## aqueous [Cr(C2H8N2)2(H2O)2]³⁺, octahedral, quartet, ligand bound by 4 amine N; ligand, in any protonation state: ethylenediamine
B3LYP-D4/C-PCM with no outer waters results
O-H bond length of the most positive H: 0.973 Å
zero-point energy: 748.8 kJ/mol
coordination number of Cr: 6

## gaseous Mo(EtCp)2, name: bis(ethylcyclopentadienyl)molybdenum
G0W0@ωB97X-D3(BJ)//ωB97X-D3(BJ) results
remark: not checked against measurements
binding energy of occupied level 19 (counted from the highest, with levels of like energy grouped): 15.1 eV
binding energy of occupied level 20 (counted from the highest, with levels of like energy grouped): 15.6 eV
binding energy of occupied level 21 (counted from the highest, with levels of like energy grouped): 16.5 eV
binding energy of occupied level 22 (counted from the highest, with levels of like energy grouped): 17.4 eV
binding energy of occupied level 23 (counted from the highest, with levels of like energy grouped): 17.8 eV
binding energy of occupied level 24 (counted from the highest, with levels of like energy grouped): 20.3 eV